Q: What does r2SCAN meta-GGA give for HfMnGa2 (P4/mmm)?
A: The unscreened plasma energy of free electrons is 3.68 eV, the lowest plasmon is 16.00 eV, the sunlight absorbed by an opaque piece is 43 %, the daylight through a 10 nm film is 24 % and the mean interband ε2 from 800 to 2500 nm is 39.

Q: What does r2SCAN meta-GGA give for YbPdGa intermetallic (Pnma)?
A: The unscreened plasma energy of free electrons is 3.55 eV, the least unscreened plasma energy over polarisations is 2.49 eV, the lowest plasmon is 13.45 eV, the plasmonic quality −ε1/ε2 at 633 nm is 0.45, the sunlight absorbed by an opaque piece is 34 % and the daylight through a 10 nm film is 30 %.

Q: What does r2SCAN meta-GGA give for Ba$_3$Pd$_3$In$_8$ intermetallic (Immm)?
A: The unscreened plasma energy of free electrons is 2.74 eV, the least unscreened plasma energy over polarisations is 2.49 eV, the lowest plasmon is 10.75 eV, the plasmonic quality −ε1/ε2 at 633 nm is 0.13, the sunlight absorbed by an opaque piece is 42 % and the daylight through a 10 nm film is 23 %.

Q: What does r2SCAN meta-GGA give for PdAl$_4$Si (palladium aluminum silicide) (R$\bar{3}$m)?
A: The unscreened plasma energy of free electrons is 6.01 eV, the least unscreened plasma energy over polarisations is 4.01 eV, the lowest plasmon is 16.28 eV, the sunlight absorbed by an opaque piece is 36 %, the daylight through a 10 nm film is 24 % and the width of hyperbolic range is 0.04 eV.

Task: estimate the r2SCAN meta-GGA result for Ba2HfVS6 (Fm-3m).
Answer: unscreened plasma energy of free electrons 1.94 eV, lowest plasmon 13.10 eV, sunlight absorbed by an opaque piece 72 %, daylight through a 10 nm film 54 % and mean interband ε2 from 800 to 2500 nm 3.4

Q: What does r2SCAN meta-GGA give for LaPd$_9$Au$_3$ intermetallic (C2/m)?
A: The unscreened plasma energy of free electrons is 3.23 eV, the least unscreened plasma energy over polarisations is 2.94 eV, the lowest plasmon is 7.72 eV, the plasmonic quality −ε1/ε2 at 633 nm is 0.12, the sunlight absorbed by an opaque piece is 39 % and the daylight through a 10 nm film is 23 %.

Q: What does r2SCAN meta-GGA give for Sc$_2$HfGa intermetallic (P4/mmm)?
A: The unscreened plasma energy of free electrons is 3.85 eV, the least unscreened plasma energy over polarisations is 2.72 eV, the lowest plasmon is 7.26 eV, the plasmonic quality −ε1/ε2 at 633 nm is 0.17, the sunlight absorbed by an opaque piece is 43 % and the daylight through a 10 nm film is 28 %.

Q: What does r2SCAN meta-GGA give for HfPd3 (R-3m)?
A: The unscreened plasma energy of free electrons is 3.14 eV, the least unscreened plasma energy over polarisations is 2.97 eV, the lowest plasmon is 10.39 eV, the sunlight absorbed by an opaque piece is 47 %, the daylight through a 10 nm film is 13 % and the width of hyperbolic range is 0.00 eV.

Q: What does r2SCAN meta-GGA give for U$_2$Ru$_3$Be intermetallic (R$\bar{3}$m)?
A: The unscreened plasma energy of free electrons is 3.24 eV, the least unscreened plasma energy over polarisations is 2.73 eV, the plasmonic quality −ε1/ε2 at 633 nm is 0.02, the sunlight absorbed by an opaque piece is 34 %, the daylight through a 10 nm film is 11 % and the mean interband ε2 from 800 to 2500 nm is 67.

Q: What does r2SCAN meta-GGA give for TiPt$_2$Zn$_2$Ga intermetallic (Pmc2$_1$)?
A: The unscreened plasma energy of free electrons is 2.95 eV, the least unscreened plasma energy over polarisations is 1.68 eV, the lowest plasmon is 14.76 eV, the sunlight absorbed by an opaque piece is 43 %, the daylight through a 10 nm film is 20 % and the width of hyperbolic range is 0.00 eV.

Task: estimate the r2SCAN+rVV10 result for La$_6$P$_5$Se (C2/m).
Answer: unscreened plasma energy of free electrons 2.92 eV, lowest plasmon 0.91 eV, width of clear window above plasmon 0.46 eV, sunlight absorbed by an opaque piece 68 %, daylight through a 10 nm film 49 % and width of hyperbolic range 0.00 eV

Task: estimate the r2SCAN meta-GGA result for Au6Sn2Ge (C2/m).
Answer: unscreened plasma energy of free electrons 5.41 eV, least unscreened plasma energy over polarisations 5.11 eV, lowest plasmon 11.22 eV, plasmonic quality −ε1/ε2 at 633 nm 0.82, sunlight absorbed by an opaque piece 26 % and daylight through a 10 nm film 21 %

Q: What does r2SCAN meta-GGA give for ScPdGa4 (Cmcm)?
A: The unscreened plasma energy of free electrons is 4.35 eV, the least unscreened plasma energy over polarisations is 3.31 eV, the lowest plasmon is 14.58 eV, the plasmonic quality −ε1/ε2 at 633 nm is 0.07, the sunlight absorbed by an opaque piece is 36 % and the daylight through a 10 nm film is 14 %.

Task: estimate the r2SCAN meta-GGA result for Y2RuIr3Ga4 (P-4m2).
Answer: unscreened plasma energy of free electrons 3.64 eV, least unscreened plasma energy over polarisations 2.86 eV, lowest plasmon 14.43 eV, plasmonic quality −ε1/ε2 at 633 nm 0.09, sunlight absorbed by an opaque piece 41 % and daylight through a 10 nm film 21 %

Task: estimate the r2SCAN+rVV10 result for Th$_6$As$_2$P$_3$S (C2/m).
Answer: unscreened plasma energy of free electrons 4.30 eV, least unscreened plasma energy over polarisations 3.81 eV, lowest plasmon 12.78 eV, plasmonic quality −ε1/ε2 at 633 nm 0.19, sunlight absorbed by an opaque piece 46 % and daylight through a 10 nm film 69 %

Q: What does r2SCAN meta-GGA give for Au$_5$Sn$_4$Sb (gold tin antimonide) (R$\bar{3}$m)?
A: The unscreened plasma energy of free electrons is 8.32 eV, the least unscreened plasma energy over polarisations is 7.96 eV, the lowest plasmon is 10.19 eV, the plasmonic quality −ε1/ε2 at 633 nm is 1.5, the sunlight absorbed by an opaque piece is 14 % and the daylight through a 10 nm film is 17 %.